At the MACE-MPA-0 (machine-learned potential) level, MnFe5Co2 (Pmmm, no. 47) shows a bulk modulus B_0 of 186 GPa.